Calculated properties

In2SeS, sheet; PBE+D3 (remark: doubtful); CBM depth below vacuum: 4.75 eV